Si, (Nᵢ + Oᵢ) complex, charge 0, spin 1/2, about Cs symmetry, nucleus: Si with 1 N at 1.75 Å and 3 Si at 2.32 to 2.42 Å, 2.72 Å from the atom with the most spin; DFT-HSE06 (remark: this charge is never the stable one; the isotropic part lacks core polarization); ²⁹Si principal hyperfine coupling constant (smallest in magnitude): -34.2 MHz; middle principal silicon-29 HFC value by magnitude: -34.6 MHz; ²⁹Si HF tensor principal value A_ii (largest in magnitude): -39.3 MHz